DFT results

Crystal	Symmetry	System	Theory	Remark	Result
oxygen difluoride	Pnma, orthorhombic	at p = 6 GPa	HSE06+D3(BJ)	-	calculated VBM–CBM gap 4.95 eV
Cs2Cu2ZrTe4	C222, orthorhombic	-	HSE06 hybrid DFT	-	calculated VBM–CBM gap 1.60 eV
TiNbSi4	F222, orthorhombic	uniaxial [010] strain of -1.2%	DFT (PBEsol)	-	N(E) within ~0.2 eV of EF 0.257 states/eV per atom; strain energy 2.295 meV per atom; uniaxial stress (tension positive) -4.097 GPa
MgCdZn2Te4	I-4m2, tetragonal	-	MACE-MPA-0 (machine-learned potential)	-	atomic volume 26.1 A^3/atom
CaPb2S3	P-3m1, trigonal	-	r2SCAN+SOC	-	mh* (harmonic average over directions) 0.231 m0
TiCr2AlC2	P63/mmc	-	DFT (PBEsol)	-	net spin moment 0.23 μB/atom
Mo3Sb	Pm-3n	-	HSE06 hybrid DFT	-	calculated VBM–CBM gap 0.00 eV
SrBi2HfO6	R3, rhombohedral	-	r2SCAN meta-GGA	-	enthalpy of formation -2.43 eV per atom
Sc4RhNi2Ga	R-3m	-	MACE-MPA-0 (machine-learned potential)	-	modulus of rigidity (Hill average) 46.14 GPa; isotropic Young's modulus in the Voigt–Reuss–Hill (VRH) scheme 120.2 GPa; C11 163.9 GPa; C12 74.82 GPa; C13 66.88 GPa; C33 169.9 GPa
ScInS2	P6_3/mmc, hexagonal	-	PET-OMAD-S (machine-learned potential)	-	lowest ω_opt(Γ) (< 0 if imaginary) 38.91 cm-1
SbGaCl6	R-3, rhombohedral	-	optB88-vdW	-	mh* (harmonic average over directions) 1.497 m0
La4Ir3Zn	Pmm2, orthorhombic	uniaxial [100] strain of +4.5%	PET-MAD-S 1.6 (machine-learned potential)	-	atomic volume 24.5 A^3/atom
B2 CuTi	Pm-3m	-	EAM (force field)	without LO-TO splitting	highest optical phonon frequency at Γ 253 cm-1
Ti5Al4	P6_3/mcm, hexagonal	-	HSE06 hybrid DFT	-	enthalpy of formation -0.38 eV per atom
Ga3AlPAs3	P3m1, trigonal	(10-10)-plane biaxial strain: +1%	r2SCAN meta-GGA	-	atomic volume 22.5 A^3/atom
NbVRu4Zn2	P4/mmm, tetragonal	uniaxial [110] strain of -0.5%	r2SCAN meta-GGA	-	N(E) within ~0.2 eV of EF 0.571 states/eV per atom; strain energy 0.329 meV per atom; uniaxial stress (tension positive) -1.550 GPa